Crystal & Symmetry & Functional & Energy of formation [eV per atom] \\
\hline
BaNiF6 & R-3m & r2SCAN+U & -2.69 \\